Calculated properties

| Crystal | System | Method | Arsenic-75 quadrupolar coupling constant CQ [MHz] | Spin-up minus spin-down electron count in the atom's Voronoi cell [electrons] |
|---|---|---|---|---|
| GaAs | interstitial Ir (Ir_i), charge +2, spin 1/2, about Cs symmetry, nucleus: As with 4 Ga at 2.45 to 2.46 Å, 6.16 Å from the atom with the most spin, mean of 2 alike | DD-PBE0 on HSE06 geometries | 13.8 | 0.018 |